Calculations on the reaction RuO4 → RuO4* (in which the surface's Si-N bond parts) at a full inhibitor layer of butanoic acid (bound by nPrCOOH + NH2* → C4H7O2* + NH3; 4.3 per nm²), less one molecule per cell, on amorphous Si3N4 with surface densities of 4.3 NH2 and 4.3 NH per nm² (1.16 nm² surface unit cell, gas-phase pressure of 10 Pa) with transition-state theory on r2SCAN+rVV10 (remark: not checked against measurements; from a constrained structure, not a true saddle; its edge-sharing tetrahedra may be unusually reactive; one patch of a glass that a learned potential made; other bonds change too; the slab has a lower form; with estimated vibrations) yield a log10 of the prefactor of the reaction from the adsorbed state in s⁻¹ (250 °C) of 12.3 and a log10 of the rate constant of the reaction from the adsorbed state in s⁻¹ (250 °C) of -31.5.